* (110) TaPt surface (Pmma, No. 51), 9.5 Å thick film: r²SCAN+rVV10 computed E$_{gap}$ 0.00 eV [experiment: bulk TaPt (phase not stated): band gap = 0 eV (a metal, no gap)]
* gamma-InSe (R3m, No. 160): r²SCAN+rVV10 a-axis length 4.017 Å, length of lattice vector c 25.37 Å [experiment: a = 4.001 Å (γ, single crystal)]
* (110) MgFeIr$_2$ surface (Fm$\bar{3}$m, No. 225), 8.5 Å thick film: rVV10 net spin moment 0.87 μB per atom
* RaMgSbH (P3m1, No. 156): r2SCAN hole eff. mass (directional harmonic avg.) 0.472 m_e
* Ba$_4$SbI$_5$ (C2/m, No. 12): PBEsol (remark: doubtful) mean clamped-ion dielectric constant 4.582, isotropically averaged refractive index n(λ → ∞) 2.140
* ThNp3O4Se4 (I4mm): MACE-MPA-0 (machine-learned potential) polycrystalline transverse sound velocity 2.126 km s⁻¹, Θ$_D$ (elastic) 269.1 K
* Ba$_5$Ga (P4/mmm, No. 123): PET-MAD-S 1.6 (machine-learned potential) average volume per atom 52.2 Å^3/atom
* ordered ZnS$_{0.125}$Se$_{0.875}$ (P3m1, No. 156), neutral Zn-site vacancy (site 3 of 8), 48 atoms per supercell: DD-RSH-CAM (remark: doubtful: the cells may be in different spin or electronic states, so their differences needn't come from the stated change) computed width of the largest electronic gap close to E$_F$ 1.917 eV, M$_{tot}$ per cell 0.500 μB, largest on-site spin moment 0.104 μB
* CaPdSeO$_6$ (P312, No. 149): PBEsol+DMFT maximum long-time d-shell magnetic moment in the paramagnetic phase 0.011 μB, highest instantaneous on-site magnetic moment of the d electrons 1.103 μB
* cubic Nb$_3$Sn, Ge substituting for Nb, 1 in every 24 substituted: PET-OMAD-S (machine-learned potential) ΔE$_{sub}$ 0.25 eV
* Sc$_2$Cu$_2$Si$_3$ (P2$_1$/m, No. 11), neutral Cu-on-Sc antisite defect (12-fold site), vs. pure elements, 28 atoms/cell: r2SCAN E$_{form}$ 3.07 eV
* SnF$_3$ (Fm$\bar{3}$m, No. 225), Al substituting for Sn (site 2 of 2), 1 in every 8 substituted: HSE06 computed energy gap between occupied and unoccupied states 1.240 eV
* IrCu (P4/nmm), (101) surface, 10.1 Å film: HSE06 WF 4.89 eV
* Pb2PdCl6 (P21/c), (001) surface, 8.1 Å film: PBEsol IP 6.56 eV
* YZr$_3$N$_4$ (Cmmm, No. 65), neutral N-site vacancy (next to 1 Y and 5 Zr), 32 atoms per supercell: BEEF-vdW electronic DOS in a window of about ±0.4 eV centered on the Fermi energy 0.297 states/eV per atom
* (11$\bar{2}$0) CaCuZnAl surface (R3m, No. 160), 6.4 Å thick film: r²SCAN+D3(BJ) (remark: doubtful: it includes the strain energy of another functional's geometry) γ$_{surf}$ 1.31 J/m^2